DFT results

PdPtBi2O8 (space group #10), biaxially strained by +0.5% in the (100) plane by GGA-PBEsol => atomic volume 12.9 Å³ per atom